Calculated properties

crystal  space group  case  theory  result
CsLiSnBr4Cl2  No. 5  (001) in-plane biaxial strain of -1%  hybrid DFT (HSE06)  distance from Br to its farthest first-shell neighbor 2.798 angstrom; perpendicular strain ε⊥ along the (001) normal 0.863 %
CsK2Br3  Immm  at 6 GPa  DFT (r2SCAN)  distance from Br to its farthest first-shell neighbor 3.354 angstrom; ΔV/V -21.38 %
I2Br  No. 5  +3% strain applied along the [010] axis  r2SCAN+D3(BJ)  distance from Br to its farthest first-shell neighbor 2.763 angstrom
IBr3  No. 2  pressurized to 1 GPa  HSE06+D3  distance from Br to its farthest first-shell neighbor 3.490 angstrom; ΔV/V -12.28 %
GaCl2Br  No. 12  -  r2SCAN+D3(BJ)  distance from Br to its farthest first-shell neighbor 2.265 angstrom
RbPBr6  No. 12  (001) in-plane biaxial strain of +3%  hybrid DFT (HSE06)  distance from Br to its farthest first-shell neighbor 2.356 angstrom; perpendicular strain ε⊥ along the (001) normal -0.729 %
Sr2OIBr  No. 46  (100) in-plane biaxial strain of -1.5%  DFT (r2SCAN)  distance from Br to its farthest first-shell neighbor 3.150 angstrom
Ca2PbBr6  No. 12  (001) in-plane biaxial strain of +1.2%  r2SCAN+D3(BJ)  distance from Br to its farthest first-shell neighbor 3.041 angstrom; perpendicular strain ε⊥ along the (001) normal -0.981 %
KTl2InBr4  No. 10  (100) in-plane biaxial strain of -1.6%  DFT (r2SCAN)  distance from Br to its farthest first-shell neighbor 3.350 angstrom; perpendicular strain ε⊥ along the (100) normal 2.284 %